{"formula": "Al2O3", "sg": "R3m", "case": "(11-20) surface, 4.5 Å film", "xc": "HSE06 hybrid DFT", "ionization potential [eV]": 7.45}
{"formula": "(001)-oriented Ta3Ge4Si2 surface", "sg": "C222", "case": "slab thickness = 20.0 Å", "xc": "DFT-LDA", "work function [eV]": 4.61}
{"formula": "ZnHgCdTe3", "sg": "P3m1", "case": "neutral mercury-on-zinc antisite, 24-site supercell, all Δμ = 0 relative to the elemental phases", "xc": "MACE-MPA-0 (machine-learned potential)", "defect formation energy [eV]": 0.51}
{"formula": "Co", "sg": "Fm-3m", "case": "Zn substituting for Co, 1 in 27", "xc": "DFT (PBEsol)", "substitution energy [eV]": -0.09}